{"compound": "BaCa4Pd5", "space_group": "P4/mmm, #123", "method": "r2SCAN", "mean net atomic charge of Ba from Bader analysis [e]": 1.09, "mean net atomic charge of Ca from Bader analysis [e]": 1.34, "mean net atomic charge of Pd from Bader analysis [e]": -1.29}
{"compound": "K2B12F12 (potassium dodecafluoro-closo-dodecaborate)", "space_group": "C2/c, #15", "method": "r2SCAN", "mean net atomic charge of K from Bader analysis [e]": 0.94, "mean net atomic charge of B from Bader analysis [e]": 0.69, "mean net atomic charge of F from Bader analysis [e]": -0.85}
{"compound": "Zr4CoAg", "space_group": "P4/mmm, #123", "method": "r2SCAN", "mean net atomic charge of Zr from Bader analysis [e]": 0.63, "mean net atomic charge of Co from Bader analysis [e]": -1.38, "mean net atomic charge of Ag from Bader analysis [e]": -1.13}
{"compound": "Sr7CaTi8O24", "space_group": "Pm-3m, #221", "method": "r2SCAN", "mean net atomic charge of Sr from Bader analysis [e]": 1.63, "mean net atomic charge of Ca from Bader analysis [e]": 1.65, "mean net atomic charge of Ti from Bader analysis [e]": 2.34, "mean net atomic charge of O from Bader analysis [e]": -1.32}
{"compound": "Mo4Cr2Al3C3", "space_group": "C2/c, #15", "method": "r2SCAN", "mean net atomic charge of Mo from Bader analysis [e]": 0.44, "mean net atomic charge of Cr from Bader analysis [e]": 0.67, "mean net atomic charge of Al from Bader analysis [e]": 0.45, "mean net atomic charge of C from Bader analysis [e]": -1.48}
{"compound": "GdZnAsO", "space_group": "P4/nmm", "method": "r2SCAN", "mean net atomic charge of Gd from Bader analysis [e]": 2.05, "mean net atomic charge of Zn from Bader analysis [e]": 0.51, "mean net atomic charge of As from Bader analysis [e]": -1.20, "mean net atomic charge of O from Bader analysis [e]": -1.37}
{"compound": "C15H15Br2Cu2N3O3", "space_group": "P-1", "method": "r2SCAN+rVV10", "mean net atomic charge of N from Bader analysis [e]": -1.25, "mean net atomic charge of H from Bader analysis [e]": 0.07, "mean net atomic charge of Cu from Bader analysis [e]": 0.64, "mean net atomic charge of C from Bader analysis [e]": 0.40, "mean net atomic charge of O from Bader analysis [e]": -1.12, "mean net atomic charge of Br from Bader analysis [e]": -0.64}
{"compound": "SrCu6Si2", "space_group": "P4/mmm, #123", "method": "r2SCAN", "mean net atomic charge of Sr from Bader analysis [e]": 1.35, "mean net atomic charge of Cu from Bader analysis [e]": -0.10, "mean net atomic charge of Si from Bader analysis [e]": -0.36}
{"compound": "La3RuAg", "space_group": "Pnma, #62", "method": "r2SCAN", "mean net atomic charge of La from Bader analysis [e]": 1.08, "mean net atomic charge of Ru from Bader analysis [e]": -1.82, "mean net atomic charge of Ag from Bader analysis [e]": -1.44}
{"compound": "SrCa2Pd6PtB2", "space_group": "R-3m", "method": "r2SCAN", "mean net atomic charge of Sr from Bader analysis [e]": 1.36, "mean net atomic charge of Ca from Bader analysis [e]": 1.38, "mean net atomic charge of Pd from Bader analysis [e]": -0.53, "mean net atomic charge of Pt from Bader analysis [e]": -1.12, "mean net atomic charge of B from Bader analysis [e]": 0.09}
{"compound": "TlBe2NpCl8", "space_group": "R-3, #148", "method": "r2SCAN+U", "mean net atomic charge of Tl from Bader analysis [e]": 0.83, "mean net atomic charge of Be from Bader analysis [e]": 1.72, "mean net atomic charge of Np from Bader analysis [e]": 2.15, "mean net atomic charge of Cl from Bader analysis [e]": -0.80}
{"compound": "Ni4PtIn", "space_group": "F-43m, #216", "method": "r2SCAN", "mean net atomic charge of Ni from Bader analysis [e]": -0.05, "mean net atomic charge of Pt from Bader analysis [e]": -0.69, "mean net atomic charge of In from Bader analysis [e]": 0.87}
{"compound": "Sc3Ru2Ir", "space_group": "P4/mmm, #123", "method": "r2SCAN", "mean net atomic charge of Sc from Bader analysis [e]": 1.53, "mean net atomic charge of Ru from Bader analysis [e]": -1.46, "mean net atomic charge of Ir from Bader analysis [e]": -1.66}
{"compound": "C8H18Cl2Cu2S2", "space_group": "P2_1/c, #14", "method": "r2SCAN+rVV10", "mean net atomic charge of Cu from Bader analysis [e]": 0.58, "mean net atomic charge of C from Bader analysis [e]": -0.05, "mean net atomic charge of H from Bader analysis [e]": 0.04, "mean net atomic charge of S from Bader analysis [e]": -0.07, "mean net atomic charge of Cl from Bader analysis [e]": -0.69}
{"compound": "Sc2MgPt4Al", "space_group": "P4/mmm, #123", "method": "r2SCAN", "mean net atomic charge of Sc from Bader analysis [e]": 1.67, "mean net atomic charge of Mg from Bader analysis [e]": 1.61, "mean net atomic charge of Pt from Bader analysis [e]": -1.69, "mean net atomic charge of Al from Bader analysis [e]": 1.81}
{"compound": "TlPu(AsO4)2", "space_group": "C2/m", "method": "r2SCAN+U", "mean net atomic charge of Tl from Bader analysis [e]": 0.89, "mean net atomic charge of Pu from Bader analysis [e]": 2.77, "mean net atomic charge of As from Bader analysis [e]": 2.81, "mean net atomic charge of O from Bader analysis [e]": -1.16}
{"compound": "Ta6Mn5Co", "space_group": "Immm, #71", "method": "r2SCAN", "mean net atomic charge of Ta from Bader analysis [e]": 0.77, "mean net atomic charge of Mn from Bader analysis [e]": -0.76, "mean net atomic charge of Co from Bader analysis [e]": -0.82}
{"compound": "TlNpO2(CO3)", "space_group": "P6_3/mmc, #194", "method": "r2SCAN+U", "mean net atomic charge of Tl from Bader analysis [e]": 0.86, "mean net atomic charge of Np from Bader analysis [e]": 2.65, "mean net atomic charge of C from Bader analysis [e]": 2.35, "mean net atomic charge of O from Bader analysis [e]": -1.17}
{"compound": "BaPb2TeO6", "space_group": "P2_1/c, #14", "method": "r2SCAN", "mean net atomic charge of Ba from Bader analysis [e]": 1.62, "mean net atomic charge of Pb from Bader analysis [e]": 1.35, "mean net atomic charge of Te from Bader analysis [e]": 3.39, "mean net atomic charge of O from Bader analysis [e]": -1.28}
{"compound": "Ca2ZnGa2", "space_group": "C2/m, #12", "method": "r2SCAN", "mean net atomic charge of Ca from Bader analysis [e]": 1.34, "mean net atomic charge of Zn from Bader analysis [e]": -0.53, "mean net atomic charge of Ga from Bader analysis [e]": -1.08}
{"compound": "HfTiW", "space_group": "Imma, #74", "method": "r2SCAN", "mean net atomic charge of Hf from Bader analysis [e]": 1.05, "mean net atomic charge of Ti from Bader analysis [e]": 0.74, "mean net atomic charge of W from Bader analysis [e]": -1.78}
{"compound": "In2TaF8", "space_group": "P-1", "method": "r2SCAN+rVV10", "mean net atomic charge of In from Bader analysis [e]": 1.28, "mean net atomic charge of Ta from Bader analysis [e]": 3.28, "mean net atomic charge of F from Bader analysis [e]": -0.73}
{"compound": "InSe (indium monoselenide)", "space_group": "Pnnm, #58", "method": "r2SCAN+rVV10", "mean net atomic charge of In from Bader analysis [e]": 0.84, "mean net atomic charge of Se from Bader analysis [e]": -0.84}
{"compound": "Zr2V3Ru", "space_group": "R-3m, #166", "method": "r2SCAN", "mean net atomic charge of Zr from Bader analysis [e]": 1.20, "mean net atomic charge of V from Bader analysis [e]": -0.04, "mean net atomic charge of Ru from Bader analysis [e]": -2.28}
{"compound": "SrZrCl6", "space_group": "R-3, #148", "method": "r2SCAN+rVV10", "mean net atomic charge of Sr from Bader analysis [e]": 1.66, "mean net atomic charge of Zr from Bader analysis [e]": 2.47, "mean net atomic charge of Cl from Bader analysis [e]": -0.69}
{"compound": "Sc2AuZn3", "space_group": "Pmm2, #25", "method": "r2SCAN", "mean net atomic charge of Sc from Bader analysis [e]": 1.58, "mean net atomic charge of Au from Bader analysis [e]": -1.49, "mean net atomic charge of Zn from Bader analysis [e]": -0.56}
{"compound": "BaScSb", "space_group": "P4/nmm, #129", "method": "r2SCAN+rVV10", "mean net atomic charge of Ba from Bader analysis [e]": 1.03, "mean net atomic charge of Sc from Bader analysis [e]": 1.14, "mean net atomic charge of Sb from Bader analysis [e]": -2.17}
{"compound": "ZnMo2O4", "space_group": "P-1", "method": "r2SCAN+U", "mean net atomic charge of Zn from Bader analysis [e]": 0.68, "mean net atomic charge of Mo from Bader analysis [e]": 2.15, "mean net atomic charge of O from Bader analysis [e]": -1.25}
{"compound": "TiVW", "space_group": "Imma, #74", "method": "r2SCAN", "mean net atomic charge of Ti from Bader analysis [e]": 1.29, "mean net atomic charge of V from Bader analysis [e]": 0.19, "mean net atomic charge of W from Bader analysis [e]": -1.47}
{"compound": "Mg2Ag2Bi", "space_group": "P4/mbm", "method": "r2SCAN", "mean net atomic charge of Mg from Bader analysis [e]": 1.53, "mean net atomic charge of Ag from Bader analysis [e]": -1.29, "mean net atomic charge of Bi from Bader analysis [e]": -0.47}
{"compound": "Sb2C4O5F12", "space_group": "C2/c, #15", "method": "r2SCAN+rVV10", "mean net atomic charge of Sb from Bader analysis [e]": 3.28, "mean net atomic charge of C from Bader analysis [e]": 1.91, "mean net atomic charge of O from Bader analysis [e]": -1.22, "mean net atomic charge of F from Bader analysis [e]": -0.67}
{"compound": "Ni4Zn3Al", "space_group": "P4/mmm, #123", "method": "r2SCAN", "mean net atomic charge of Ni from Bader analysis [e]": -0.66, "mean net atomic charge of Zn from Bader analysis [e]": 0.23, "mean net atomic charge of Al from Bader analysis [e]": 1.95}